Calculated properties

ordered Hf0.5Zr0.5O2 [Pc, No. 7], W-for-Hf substitution paired with a F-for-O substitution, polar orthorhombic phase, Hf and Zr in alternate (001) planes, charge -1, spin 1, on the O site with 2 Hf and 1 Zr at a mean 2.11 Å, about C1 symmetry, nucleus: F with 1 Zr at 2.29 Å, 1 Hf at 2.30 Å, 1 W at 2.32 Å and 2 O at 2.52 to 2.58 Å, part of the defect, 2.32 Å from the atom with the most spin by r2SCAN on HSE06 geometries (remark: in a test radical the isotropic part was over 25% off the all-electron value) => isotropic ¹⁹F hyperfine coupling a 53.1 MHz, axial ¹⁹F hyperfine coupling b (A∥ = a + 2b) 7.26 MHz
Ta adatom on Pd(100) by r2SCAN+rVV10 (remark: this method missed its lab check on barriers; the adatom is metastable, as it's lower once it enters or rearranges the surface; the program warned about an electronic state; the slab's magnetism may be an artefact) => hopping diffusion barrier in the easiest direction 2.033 eV
the reaction Ir(cod)(Cp)* → Ir(Cp)* + cod* on Ir(111) precovered with 7.4 O per nm², 1.61 nm² cell, cod: 1,5-cyclooctadiene by harmonic transition-state theory on optB88-vdW//rev-vdW-DF2 (remark: the same calculation in rev-vdW-DF2 missed its lab check on clean surfaces' barriers; DFT didn't follow the whole path; may be too fast, as any rise to the separated fragments isn't counted) => log10 of the forward rate constant in s⁻¹ (200 °C) 0.4, log10 of the forward rate constant in s⁻¹ (300 °C) 2.8, log10 of the forward rate constant in s⁻¹ (400 °C) 4.4
gas-phase ion-pair formation e⁻ + Pt(CO)3(CNMe) → Pt(CO)3⁺ + CNMe⁻ (as loosely held pieces) + e⁻, CNMe: methyl isocyanide by r2SCAN-D4//ωB97X-D3(BJ) (remark: not checked against measurements) => thermochemical threshold energy at 0 K 9.82 eV
amorphous In-Ga-Zn oxide (In:Ga:Zn = 1:3:6), O atom (bonded to 1 In, 1 Ga and 2 Zn; 1.74 Å from the defect) at an O vacancy (charge 0; the missing O was bonded to 1 Ga and 3 Zn; nearest metals Zn at 1.7 Å, Zn at 1.7 Å, Zn at 1.9 Å, Ga at 2.1 Å and Ga at 3.3 Å) by r²SCAN (remark: such values missed their lab check; a learned potential made the glass) => quadrupole coupling C_Q of ¹⁷O 3.20 MHz, field-gradient asymmetry η 0.29
boron nitride [P63/mmc, No. 194], layered hexagonal form, shear on (10-10) in [-12-10], remaining stress components zero by optB88-vdW (remark: past the first instability in r2SCAN+rVV10) => true shear stress (at 24.5% shear strain) 73.3 GPa, true shear stress (at 28% shear strain) 80.1 GPa, true shear stress (at 31.5% shear strain) 85.1 GPa, true shear stress (at 35% shear strain) 88.6 GPa, true shear stress (at 38.5% shear strain) 89.2 GPa, true shear stress (at 42% shear strain) 88.1 GPa
reaction Cu(P(CH3)3)Cp(g) + 1/2 N2H4(g) → Cu(s) + CpH(g) + P(CH3)3(g) + 1/2 NHNH(g) by RPBE//rev-vdW-DF2 (remark: this method missed its lab check, putting depositions too far uphill) => electronic reaction energy 0.25 eV, reaction free energy with each gas at 1 bar (200 °C) -0.50 eV, reaction free energy with each gas at 1 bar (300 °C) -0.63 eV, reaction free energy with each gas at 1 bar (400 °C) -0.76 eV
O3 on Rh(211) with 1.7 hfac nm⁻² preadsorbed, 1.78 nm² cell, hfac: hexafluoroacetylacetonate by optB88-vdW//rev-vdW-DF2 (remark: the same calculation in rev-vdW-DF2 missed its lab check on clean surfaces; it may split as it lands; an adsorbed state may be short-lived; the layer has a lower arrangement that the search missed; the search may have missed a lower arrangement of the layer; the clean surface's cell may differ in width) => change in adsorption energy from the clean surface (positive if weaker) 0.02 eV
gaseous Nb(OMe)2, name: dimethoxoniobium by binary-encounter-Bethe (BEB) theory on G0W0 levels//ωB97X-D3(BJ) (remark: not checked against measurements) => peak total electron-impact ionization cross section 16.3 Å², electron energy at the peak of the ionization cross section 74 eV
gas-phase reaction Ru(C2H5)Cp(CO)2 + Si(OH)(OSiH3)3 → Ru(C2H5)(OH)(CO)2 + Si(OSiH3)3(cyclo[CHCHCHCHCH]), second reactant: a molecular model of a lone silanol; surface modeled: silica by PW6B95-D3(BJ)//ωB97X-D3(BJ) (remark: not checked against measurements; another of the model's groups binds in the highest saddle, which may lie too low) => transition-state enthalpy at 298 K (relative to the separated reactants, singlet path, step 1 of 2) 152.1 kJ/mol
H/Ge(111) at a coverage of one H on every top-layer Ge atom, etch step (*Ge)GeHCl2 + H2O(g) → *GeH + GeHCl2(OH)(g) (H2O breaking the last Ge-Ge back bond), 1.25 nm² surface cell by r2SCAN+rVV10 => zero-point correction to the activation barrier (from the adsorbed state) -0.03 eV, zero-point correction to the transition-state energy (relative to the separated reactants) 0.02 eV, zero-point correction to the adsorption energy before reaction 0.04 eV, zero-point correction to the reaction energy (from the separated reactants to the separated products) -0.02 eV
HfO2 [Pca21], C on O's site next to interstitial H, charge +1, at a 3-fold site of O, C1 symmetry by PBEsol at r2SCAN's lattice => bond length H-C (at the defect) 1.107 Å
Q³ α-cristobalite SiO2(101) surface (4.9 SiOH nm⁻²), band of the antisymmetric deformation of CH3 bonded to Al (4 modes per cell) at the reacting site after the step Hf-O-H* + AlMe3 → Hf-O-AlMe2* + CH4 (earlier: HfCl4 binds at O-H and loses Cl as HCl, then H2O replaces the grafted group's Cl with OH, releasing HCl (three times)), cell area 1.6 nm² by rev-vdW-DF2 (remark: not checked against measurements; the product may have lower forms) => infrared intensity (per cell, field normal to the surface) 0.7 km/mol
zinc-blende InP [F-43m], Cr on In's site, net spin 2 μB at charge +1 and 3 μB at charge 0 by r2SCAN + one-dimensional multiphonon theory with HSE06 coupling (remark: may be a broken-symmetry spin state; such values missed their lab check badly, and real capture can be far faster) => direct multiphonon capture cross-section at 300 K (hole capture at charge 0) 1.6e-14 cm²
orthorhombic antimony selenide, Ag-for-Sb substitution, Wyckoff 4c, CN = 6 (Se), d_avg = 2.95 Å by r2SCAN+rVV10 with HSE06 band edges (remark: a lower state may be missing; less sure for a partly filled d or f shell; a charge may not be stable) => transition level above valence band (0/-1) 0.23 eV, transition level below conduction band (0/-1) 1.18 eV, transition level above valence band (-1/-2) 0.47 eV, transition level below conduction band (-1/-2) 0.94 eV
restructured C54 TiSi2(001) with 7.7 I nm⁻² adsorbed on the initially bare surface, reaction HI(g) → I(surface) + 1/2 H2(g), 1.57 nm² surface cell by r2SCAN+rVV10 (remark: not checked against measurements; a rebuilt layer, which a real surface needn't reach) => mean reaction energy (from zero up to this coverage) -1.57 eV